Computed values

compound  space group  theory  remark  result
TlSbF6  R-3  MS2  -  m$_{h}$* (harmonic average over directions) 3.416 m₀; energy difference ΔE with respect to the R$\bar{3}$m phase -1.59 meV per atom
C$_{5}$H$_{4}$N$_{2}$O$_{3}$Te$_{2}$  P$\bar{1}$  PBEsol+D3  doubtful  m$_{h}$* (harmonic average over directions) 1.753 m₀